formula, symmetry, system, functional, quadrupolar coupling constant CQ of ¹¹⁵In [MHz], ηQ, Voronoi spin population of the atom [electrons], site-projected net spin of s character (PAW sphere) [electrons], site-projected net spin of p character (PAW sphere) [electrons], atomic d spin population ρd (PAW sphere) [electrons]
bixbyite In2O3, Ia-3, "N on O's site next to Ti on In's site, charge +3, spin 1/2, on the In site with 6 O at a mean 2.19 Å, about C1 symmetry, nucleus: In with 5 O at 2.12 to 2.17 Å and 1 N at 2.52 Å, 2.52 Å from the atom with the most spin", HSE, 190, 0.38, 0.011, -0.001, 0.003, 0.005